DFT results

Zn2SSe (Cm)
functional: LDA
computed bandgap: 1.77 eV

niobium tungsten molybdenum selenide NbWMo2Se8 (Pmm2)
functional: rev-vdW-DF2
density of states within about 0.4 eV of the Fermi energy: 0.317 states/eV per atom

Zr3Hf3C2N4 (Pm)
functional: revTPSS
remark: doubtful: it includes the strain energy of another functional's geometry
formation enthalpy: -1.65 eV per atom

CoCu intermetallic (P-6m2), (11-20) surface, 3.7 Å thick film
functional: PBEsol
γ_surf: 2.31 J/m^2

Hf3TiN4 (Pm-3m)
functional: r2SCAN
computed bandgap: 0.00 eV

cesium manganese phosphide CsMn2P2 (I4/mmm), Cu_Mn center, 25% Cu doping
functional: PBEsol
remark: doubtful
density of states within about 0.4 eV of the Fermi energy: 0.640 states/eV per atom
spin polarisation near the Fermi level: -19.35 %
total spin magnetic moment of the cell: 2.817 Bohr magnetons
maximum atom-resolved spin moment: 2.091 Bohr magnetons

nickel silicide NiSi2 (Fm-3m), Ni_Si× center, supercell of 24 atoms, under nickel-rich conditions
functional: PET-OMat-S (machine-learned potential)
E_f: -0.90 eV

iridium cobalt silicide IrCoSi2 (P2_1), (0 0 1) surface, 13.7 Å thick film
functional: PW91
E_vac − E_F: 4.53 eV

Ge3Si (Pmn2_1)
functional: RPBE
formation enthalpy: 0.04 eV per atom

NiAl2 intermetallic (Immm), (0 0 1) surface, 12.0 Å thick film
functional: r2SCAN
E_vac − E_F: 4.15 eV

barium zinc antimonide Ba2ZnSb2 (C2/c), Hg_Zn center, substitution level 1/6
functional: PBE
computed width of the largest electronic gap close to E_F: 0.340 eV
computed HOMO-LUMO gap: 0.340 eV

AgAu intermetallic, (101)-oriented film, approximately 10 Å thick, {111} in cubic notation, with iron replacing the outermost silver
functional: PBE
magnetic moment: 0.83 μB/atom